| compound | space group | system | method | remark | directional harmonic mean hole mass ⟨1/m$_h$*⟩⁻¹ [m₀] |
|---|---|---|---|---|---|
| ordered ZnSn$_{0.25}$Ge$_{0.25}$Si$_{0.5}$N$_2$ | P1, No. 1 | - | vdW-DF-cx | - | 0.628 |
| Sc2GaAlO6 | Cm | - | DFT-PBEsol | doubtful | 2.201 |
| WMo$_2$S$_6$ | Cm, No. 8 | -1.5% (001) biaxial strain | vdW-DF2 | - | 0.807 |
| La$_2$ScInO$_6$ | P4/mmm, No. 123 | - | DFT (r2SCAN) | doubtful | 1.127 |